Calculations on a surface Si atom (bonded to O and 2 Si, and to O of the adsorbate; 1.4 Å below the adsorbate-free surface's top heavy atom) beside reacted SOCl2 (split into Cl2S (with no bond to the surface) and O (on Si)) on (OH + H)/Si(100)-(2×1) (one pair per dimer, all OH on one side of the row) (0.85 nm⁻² coverage) with r²SCAN+rVV10 (remark: the surface is metastable, as it has a lower form; other products may be lower) yield a bonded Si–O distance of 1.64 angstrom, a smallest bond length d(Si–Si) of 2.35 angstrom, a largest bonded Si–Si distance of 2.37 angstrom and a substrate–adsorbate bond distance d(Si–O) of 1.65 angstrom.